Simulation summary

* tetragonal CoAl2S4 (I41/amd), point defect Hg_Al, substituted fraction x = 1/8: PET-OMat-S (machine-learned potential) (remark: not the ground state) ΔE_sub 3.52 eV
* (001) orthorhombic VW2Si6 surface (C222), t_film = 12.9 Å: r2SCAN+SOC vacuum work function 4.30 eV